{"formula": "GaAl4B3As8", "sg": "Cm, #8", "xc": "DFT-r2SCAN", "avg. 1NN shell distance (As site) [angstrom]": 2.273}
{"formula": "ScAs3Se4Te2", "sg": "Cm", "xc": "rev-vdW-DF2", "avg. 1NN shell distance (As site) [angstrom]": 2.780}
{"formula": "Hf2Ta3As4 (hafnium tantalum arsenide)", "sg": "Cm, #8", "xc": "DFT-r2SCAN", "avg. 1NN shell distance (As site) [angstrom]": 2.898}
{"formula": "C8H7AsO2", "sg": "P2_1, #4", "xc": "r²SCAN+D3(BJ)", "avg. 1NN shell distance (As site) [angstrom]": 1.512}
{"formula": "C4H3As3", "sg": "Pc, #7", "xc": "HSE06+D3", "avg. 1NN shell distance (As site) [angstrom]": 1.735}
{"formula": "magnesium arsenide (Mg3As2)", "sg": "C2/m, #12", "xc": "DFT-HSE06", "avg. 1NN shell distance (As site) [angstrom]": 2.731}
{"formula": "As6S2Te7", "sg": "C2/m, #12", "xc": "r²SCAN+D3(BJ)", "avg. 1NN shell distance (As site) [angstrom]": 2.818}
{"formula": "As2SeS2O2", "sg": "C2/c, #15", "xc": "r²SCAN+D3(BJ)", "avg. 1NN shell distance (As site) [angstrom]": 2.359}
{"formula": "C10H5ClF2As2OS", "sg": "P-1", "xc": "rVV10", "remark": "doubtful: the result may have an error that comes from the set-up or the analysis", "avg. 1NN shell distance (As site) [angstrom]": 1.771}
{"formula": "InAl2BAs4", "sg": "Cm, #8", "xc": "DFT-r2SCAN", "avg. 1NN shell distance (As site) [angstrom]": 2.370}
{"formula": "AsS3F", "sg": "Pc, #7", "xc": "HSE06+D3", "avg. 1NN shell distance (As site) [angstrom]": 1.742}
{"formula": "In4AlAs5 (indium aluminum arsenide)", "sg": "Cm, #8", "xc": "DFT-HSE06", "avg. 1NN shell distance (As site) [angstrom]": 2.591}